Simulation summary

When H interstitial in a stack of monoclinic HfO2(010) between two TiN(001) electrodes (in the electrode, 3.1 Å from interface 1, 9.4×10¹³ cm⁻²) is calculated with HSE06 (remark: one site in one model), the QTAIM atomic charge of H is -0.38 e.

We ran r²SCAN on a Zn atom (bonded to 4 O; 3.32 Å from the defect) at an O vacancy (charge 0; the missing O was bonded to 1 In and 2 Ga; nearest metals Ga at 1.5 Å, In at 1.7 Å, Ga at 2.5 Å, Zn at 3.3 Å and In at 3.4 Å) in low-density amorphous InGaZnO4 (5.53 g/cm³) (remark: such values missed their lab check; a learned potential made the glass) and found that its C_Q (e²qQ/h) of ⁶⁷Zn is 20.7 MHz and its electric field gradient asymmetry parameter is 0.53.

When the boron–zinc complex (BSi–ZnSi) in Si (charge 0, spin 1/2, about Cs symmetry, nucleus: Si with 4 Si at 2.35 to 2.37 Å, 2.35 Å from the atom with the most spin, mean of 2 alike) is calculated with HSE06 (remark: the ground state is unsure; probably depends on the cell's size), the Voronoi spin population of the atom is 0.038 electrons, the PAW-sphere s spin population of the atom is 0.001 electrons, the p-orbital spin population in the atom's PAW sphere is 0.014 electrons and the integrated d spin density inside the atomic PAW sphere is 0.003 electrons.

When the gas-phase reaction InH2(SiMe3) → InH + SiHMe3 is calculated with ωB97M-V//PBE0-D3(BJ) (remark: not checked against measurements), the enthalpy of reaction at 298 K is 13.6 kJ/mol, the ΔG (298 K, 1 bar) is -19 kJ/mol, the ΔG (500 K, 1 bar) is -42 kJ/mol and the ΔG (700 K, 1 bar) is -64 kJ/mol.

When gaseous Ru(acac)2(CO)2 (name: bis(acetylacetonato)dicarbonylruthenium) is calculated with binary-encounter-Bethe (BEB) theory on Hartree-Fock orbitals with an ωB97M-V threshold (remark: not checked against measurements; Hartree-Fock's electronic state may differ from DFT's), the peak electron-impact TICS is 37.0 Å² and the peak position of the electron-impact ionization cross section is 86 eV.

When the hcp Ru(0001) / CrB-type HfAl(001) junction (listed from the bottom up, matched at 8:3 surface cells, strained by up to 2%, close-packed rows parallel) is calculated with PBEsol + Landauer transport (remark: the same calculation in r2SCAN missed its lab check on sharp joins of pure metals; an idealized interface), the RA product is 2.66 fΩ m², the electron reflection coefficient R (mean), bottom Ru side incidence is 85.6 %, the mean electron reflection probability for incidence from the upper HfAl is 41.5 % and the specific Landauer conductance (per unit area) is 0.2389 ×10¹⁵ S/m².

We ran harmonic transition-state theory on optB88-vdW//rev-vdW-DF2 on dissociation of adsorbed CH3O into HCHO* and H* on Al-terminated RuAl(100) (remark: the same calculation in rev-vdW-DF2 missed its lab check on barriers; a structure isn't fully relaxed) and found that its decadic logarithm of the forward rate coefficient in s⁻¹ at 200 °C is -0.4, its decadic logarithm of the forward rate coefficient in s⁻¹ at 300 °C is 1.9, its decadic logarithm of the forward rate coefficient in s⁻¹ at 400 °C is 3.6 and its log10 of the reverse reaction rate per site in s⁻¹ at unit coverages and 300 °C is 5.2.

When oxygen vacancy (V_O) close to the interface between amorphous ZrO2 and amorphous Al2O3 (0.1 Å into the amorphous Al2O3 from interface 1, total charge +1, reaction: H in the O vacancy → the vacancy + H on a nearby anion) is calculated with HSE06 + transition-state theory with a kT/h prefactor (remark: one path at one site in one model; not checked against measurements), the decadic logarithm of the forward rate constant in 1/s, corrected for zero-point energy, at 125 °C is -13.1 and the decadic logarithm of the forward rate constant in 1/s, corrected for zero-point energy, at 400 °C is -2.2.

We ran optB88-vdW//rev-vdW-DF2 on the reaction Al(CH3CH(CH2)CH3)2(CH3)* → Al(CH3CH(CH2)CH3)(CH3)* + CH3CH(CH2)CH3* on Al-terminated Al3Ta(110) (remark: the same calculation in rev-vdW-DF2 missed its lab check; the saddle has no imaginary mode on a rigid slab; the path may not begin at the reactant's pose) and found that its transition-state energy relative to the gas-phase reactant is -1.19 eV.

When Si0.5Ge0.5(100)-(2×1), with one Cl on each dimer atom, after replacing 3.3 Cl per nm² by F (1.23 nm² cell) is calculated with r2SCAN+rVV10 (remark: one random arrangement of the alloy), the pre-modification mean Bader charge of surface Si that becomes bonded to 1 added F is 0.94 e, the mean atoms-in-molecules (AIM) Bader charge after the modification for surface Si having 1 added F in its coordination shell is 1.09 e, the bond distance before modification, averaged over the intact back bonds to the Ge and Si neighbors of surface Si that goes on to bind 1 added F is 2.402 Å and the mean bond length of the unbroken Si–Ge and Si–Si backbonds after surface modification (surface Si bound to 1 of the added F atoms) is 2.402 Å.

When hydrogen in an interstitial position (H_i) in cubic diamond (C) (charge 0, D3d symmetry, atom: the defect's H, with 2 C as neighbours) is calculated with r²SCAN, the largest principal self-force constant with all other atoms frozen is 26.1 eV/Å², the second-largest eigenvalue of the single-atom Hessian (all other atoms frozen) is 4.09 eV/Å², the on-site IFC (softest axis, other atoms fixed) is 4.05 eV/Å² and the decrease in harmonic zero-point energy on replacing hydrogen with deuterium is 85 meV.

We ran LAK ΔSCF on r2SCAN geometries on an O atom (neighbours In at 2.02 Å (which has 5 O), In at 2.15 Å (6 O), In at 2.17 Å (5 O)) in glassy In2O3 (no defects, quench #2) (remark: not checked against measurements; a learned potential made the glass) and found that its XPS chemical shift ΔEb of the O 1s level relative to its mean in the defect-free film is -0.09 eV.

We ran RPBE on Cu diffusion along the (21-31) twin boundary in hcp Ru (remark: the same calculation in r2SCAN missed its lab check) and found that its E_segr vs the solute in its ground-state site in bulk Ru (<0 = bound) is -0.64 eV.

We ran r²SCAN on substitutional C (C_Al) in the off-centre configuration in Ru2Al3 [I4/mmm] (aluminum site at Wyckoff position 4e) and found that its relaxation volume in a 245-site supercell is -3.0 Å3, its distance from the point-defect atom to the closest ruthenium atom is 2.05 Å and its Δr(C), displacement of the defect atom from the site centre is 0.92 Å.

We ran r²SCAN on cadmium on the silicon site (CdSi) in α-Si3N4 [P31c] (Wyckoff 6c, CN = 4 (N), d_avg = 1.73 Å) (remark: this charge state isn't settled) and found that its QTAIM charge of the Cd atom with the defect in the +1 charge state is 1.16 e and its QTAIM charge of the Cd atom with the defect in the -4 charge state is 1.08 e.

When the gas-phase dissociative electron attachment e⁻ + Ru(C2H4)(CO) → Ru(CO)⁻ + C2H4 is calculated with PBE0-D3(BJ)//ωB97X-D3(BJ) (remark: not checked against measurements; a ground state's spin is unsure), the thermochemical reaction threshold ΔE(0 K) is 0.45 eV.

We ran r2SCAN+rVV10 on the band of the umbrella of NH3 bonded to Al (3 modes per cell) on AlN(0001), with NH2 on three in four of the top Al atoms and NH3 on the rest (1.0 nm² cell) (remark: the slab has an unscreened polarization field) and found that its min. harmonic freq. in the band is 1268 cm-1, its harmonic wave number of the uppermost mode in the band is 1274 cm-1, its harmonic wavenumber for polarization perpendicular to the surface is 1274 cm-1 and its harmonic frequency for in-plane polarization is 1269 cm-1.

When the arsenic–nitrogen complex (As_Si–N_i) in 4H-SiC (4H, quasi-cubic Si site, q = +1, S = 1/2, approx. C1 symmetry) is calculated with r2SCAN on HSE06 geometries, the integrated spin density summed over all As sites is 0.00 electrons, the integrated spin density summed over all C sites is 0.83 electrons, the integrated spin density summed over all N sites is 0.08 electrons and the integrated spin density summed over all Si sites is 0.09 electrons.

We ran ωB97M-V//ωB97X-D3(BJ) on cleavage of free ReO3Br⁺ into ReO2Br and O with the charge retained on the O fragment (remark: not checked against measurements) and found that its energy change on dissociation at 0 K is 7.67 eV.

When the aqueous cleavage of the Nb-N bond of NbO(OH)2-NHNbO(OH)2 (a cluster model of the oxidised surface of a nitride of Nb) by H3PO4 (3 further explicit waters, etchant at 1 mol/L, a path on which the metal first binds the new group) is calculated with ωB97M-V/SMD//B3LYP-D4 (remark: this method missed its lab check; includes the metal's uptake of water; the metal may hold too few waters; forms with a further bridge, which can be much lower, were left out), the ΔEel(separated reactants → reactant complex) is -116.1 kJ/mol, the electronic energy of TS1 (Nb–O bond formation) relative to the isolated reactants is -107.6 kJ/mol, the relative electronic energy of IM1 with the bond uncleaved and a new non-water group on the metal center (separated reactants as zero) is -129.6 kJ/mol, the ΔE(TS2, H transfer) relative to separated reactants is -118.4 kJ/mol, the second-intermediate electronic energy (bond not yet cleaved, incoming non-water group coordinated to the metal, zero at infinitely separated reactants) is -177.1 kJ/mol and the third-transition-state electronic energy ΔE measured from the isolated reactants (Nb–O bond making) is -164.0 kJ/mol.

We ran LC-ωPBE-D3(BJ)/SMD//B3LYP-D4 with no outer waters on the aqueous ligand exchange [Sc(H2O)7]³⁺ + HPO4²⁻ → [Sc(HPO4)(H2O)5]⁺ + 2 H2O (ligand, in any protonation state: phosphate) (remark: the same calculation in ωB97M-V/SMD missed its lab check; the method's mean absolute error on like measurements is 8.8 log units) and found that its log10 K_assoc at T = 25 °C is 23.8.

When a freestanding (111)-oriented ZrO2 thin film 5 cation layers thick, cut from the ferroelectric orthorhombic Pca2_1 phase (polarization along c, HF adsorbed on both sides, 1 per side per 46 Å² surface cell) is calculated with r2SCAN+rVV10 (remark: not checked against measurements; it may have no barrier to the lower form; only metastable), the average nearest-neighbour bond length in cation plane 1 starting from the polarisation's positive face is 2.116 Å, the average nearest-neighbour bond length in cation plane 2 starting from the polarisation's positive face is 2.140 Å, the average nearest-neighbour bond length in cation plane 3 starting from the polarisation's positive face is 2.139 Å, the average nearest-neighbour bond length in cation plane 4 starting from the polarisation's positive face is 2.135 Å and the average nearest-neighbour bond length in cation plane 5 starting from the polarisation's positive face is 2.120 Å.

When one N atom replacing one O atom in amorphous In-Ga-Zn oxide (In:Ga:Zn atomic ratio 5:1:6) (EF = EC, μ = ½E(N2) and ½E(O2), site with original d(O–Ga) = 1.83 Å, d(O–Zn) = 1.90 Å, d(O–In) = 2.20 Å) is calculated with DD-PBE0 (remark: a learned potential made the glass; not checked against measurements, and a related check on crystals missed; a single hole may be bound too weakly; one site in one model), the ΔEf (charge 0) is 4.35 eV.

We ran r2SCAN+rVV10 on wurtzite AlN with B on 8.33% of the cation sites ((0001) film at -1% biaxial strain, one quasi-random Al44B4N48 cell) (remark: not checked against measurements) and found that its piezoelectrically stiffened longitudinal sound velocity along the c axis is 11.43 km s⁻¹.

We ran harmonic transition-state theory on optB88-vdW//rev-vdW-DF2 on the reaction CCCC* → 2 C2* on Si-terminated C54-TiSi2(111) (remark: the same calculation in rev-vdW-DF2 missed its lab check on barriers; the surface itself rearranges) and found that its decadic logarithm of the forward rate coefficient in s⁻¹ at 200 °C is 1.5, its decadic logarithm of the forward rate coefficient in s⁻¹ at 300 °C is 3.6, its decadic logarithm of the forward rate coefficient in s⁻¹ at 400 °C is 5.1 and its log10 of the reverse reaction rate per site in s⁻¹ at unit coverages and 300 °C is 5.3.

We ran rev-vdW-DF2//r2SCAN+rVV10 on BuOH adsorbed on amorphous HfO2 with 6.7 OH per nm² (intact molecule, surface coverage 0.84 nm^-2) (remark: not checked against measurements; one small patch, and a learned potential made the glass) and found that its ΔE_ads (negative means binding) is -1.21 eV.

We ran RPBE on CaZn2Al2 [I4/mmm] (remark: not checked against measurements) and found that its squared Drude plasma frequency (ħω_p)² along a is 40.1 eV² and its c-axis Drude plasma energy squared is 32.5 eV².

When atomic H adsorbed on bare cubic TaN(100), distorted (coverage 0.65 per nm²) is calculated with r2SCAN+rVV10 (remark: this method missed its lab check; distant slab atoms move, so it may depend on the cell's size; the thin slab distorts; the surface is metastable, as it has a lower form), the ΔE_ads (negative means binding) is -2.89 eV and the E_ads (vs. ½ H2) is -0.56 eV.

We ran scalar-relativistic PBE0 on an isolated neutral Fe–Xe atom pair (lowest electronic state found, relative to the separated-atom limit) (remark: not checked against measurements) and found that its potential energy of interaction with the atoms 0.7 Å apart is 664.2 eV, its potential energy of interaction with the atoms 0.8 Å apart is 413.3 eV, its potential energy of interaction with the atoms 0.9 Å apart is 260.4 eV, its potential energy of interaction with the atoms 1 Å apart is 163.1 eV, its potential energy of interaction with the atoms 1.1 Å apart is 105.0 eV and its potential energy of interaction with the atoms 1.2 Å apart is 70.58 eV.

When adsorbed N2 on TMS-capped α-cristobalite SiO2(101), 2.4 O-TMS/nm² and 2.4 OH/nm² (intact molecule, surface coverage 0.61 nm^-2) is calculated with rev-vdW-DF2//r2SCAN+rVV10 (remark: not checked against measurements; one of several forms of this termination), the ΔE_ads (negative means binding) is -0.19 eV.

We ran r2SCAN+rVV10 on the reaction Ga(C2H5)3(g) → Ga(C2H5)2* + C2H5* (dissociative adsorption) at the two atoms of one dimer (bare As and bare As) on clean GaAs(001)-β2(2×4) (the dimer is a top one, 2.55 nm² cell) and found that its d(Ga–As) at the TS (bond formed) is 4.16 Å, its d(C–As) at the TS (bond formed) is 2.33 Å, its d(Ga–C) at the TS (bond cleaved) is 2.44 Å and its lower bound on the imaginary mode frequency at the first-order saddle point is 180 cm-1.

When the reaction HCOOH* → CHOH* + O* on Mo(110) precovered with 10.7 O per nm² (1.12 nm² cell) is calculated with RPBE//rev-vdW-DF2 (remark: the layer has a lower arrangement that the search missed; the barrier may be far too high, as the path may not begin at the reactant's lowest pose; counts from the reactant's rearranged layer; the top may be too high, as its layer is in a higher form than the reactant's; any barrier to entering the layer is left out), the transition-state energy relative to the gas-phase reactant is 1.26 eV.